Computed values

* ordered Si₀.₅Sn₀.₅ (Cm): HSEsol mean atomic volume 26 Å3/atom
* Ir₃NiSc₄ (I4/mmm): PBEsol B_0 165 GPa
* Hf₂N₂O (C2/m): PBEsol theoretical bandgap 1.6 eV
* PbSnHfBa₃O₉ (P3m1): mBJ (remark: doubtful) hole effective mass (harmonic mean over directions) 1.441 mₑ